First-principles data

KPrS2 (R-3m), -1.6% biaxial strain in the (0001) plane by PBEsol (remark: doubtful: the cells may be in different spin or electronic states, so their differences needn't come from the stated change) => density of electronic states g(E) within roughly 0.2 eV on either side of the Fermi level 1.670 states/eV per atom, avg. Fermi velocity vF 0.525 10⁵ m/s, strain energy -1.063 meV atom⁻¹, average in-plane normal stress (+ tensile, − compressive) -1.522 GPa
AgIr (Pm-3m, cubic) by PET-OMat-S (machine-learned potential) => formation energy from the elements 0.78 eV/atom
Hf2InN (R3m, rhombohedral) by PBEsol => formation energy from the elements -1.16 eV/atom
BiFeGa2O6 (R3, rhombohedral), on the lattice of BiIn2FeO6 by TASK => largest local spin magnetic moment μ_spin 4.199 μB
AgAlSe2O8 (C2/m) by sX-LDA => calculated energy band gap 4.44 eV
wurtzite CdO, started as Cmc21 by r2SCAN => elastic Debye temperature θD 205.7 K [experiment: CdO (Fm-3m): Debye temperature 450 K]
P4Ru (C222_1, orthorhombic) by TASK => hole conductivity effective mass (directional harmonic mean) 0.348 m_e
Ta2WGe2 (P4/mbm), -3% biaxial strain in the (001) plane by r2SCAN+SOC => mean atomic volume 15.6 Å^3/atom
AgAl5NiRh (P3m1, trigonal), at 4 GPa by optB88-vdW => calculated energy band gap 0.00 eV
CdO6SeSr2 (Fm-3m, cubic), on the lattice of Ba2CdSeO6 by r2SCAN => Voigt-Reuss-Hill Poisson ratio ν_VRH 0.312, polycrystalline longitudinal sound velocity 5.298 km s⁻¹, transverse wave speed cT in a polycrystalline solid 2.771 km s⁻¹, elastic Debye temperature θD 385.5 K
C12H16CdN2S8 (C2/m), +0.8% biaxial strain in the (010) plane by HSE06+D3(BJ) => calculated lowest direct band-gap energy E_dir 2.390 eV
Co5NiRh4 (P-6m2, hexagonal) by PBEsol => density of electronic states g(E) within roughly 0.2 eV on either side of the Fermi level 1.275 states/eV per atom, spin polarization near EF -11.81 %, largest local spin magnetic moment μ_spin 1.738 μB
Na2O (R-3m, rhombohedral) by HSE06 => calculated lowest direct band-gap energy E_dir 2.233 eV
As2In5N2P (R3m, rhombohedral) by rSCAN => density of electronic states g(E) within roughly 0.2 eV on either side of the Fermi level 0.077 states/eV per atom
Pd3Si (Pm-3m, cubic) by MACE-MPA-0 (machine-learned potential) => mean atomic volume 14.6 Å^3/atom
Gd6Cu2ZnAg3 (I4mm) by SevenNet-l3i5 (machine-learned potential) (remark: without LO-TO splitting) => highest phonon wavenumber at q = 0 (without LO–TO splitting) 123 cm⁻¹